DFT results

An In atom (neighbours O at 2.05, 2.07, 2.16 and 2.18 Å; nearest metal Ga at 3.03 Å; 2.17 Å from the defect) at an O vacancy (charge +1; the missing O was bonded to 1 In, 1 Ga and 1 Zn; nearest metals Ga at 1.7 Å, Zn at 2.1 Å, In at 2.2 Å, Zn at 2.8 Å and Zn at 3.0 Å) in am-InGaZnO4 was studied in HSE06 on r²SCAN geometries (remark: a learned potential made the glass; this form is never the stable one in HSE06), where its s-orbital spin population in the atom's PAW sphere equals 0.013 electrons, its p-orbital spin population in the atom's PAW sphere equals 0.015 electrons and its atomic d spin population ρd within the PAW radius equals 0.008 electrons.